Simulation summary

TlCdSbBr6 (P312) was studied in r2SCAN+rVV10, where its formation energy equals -1.0 eV per atom.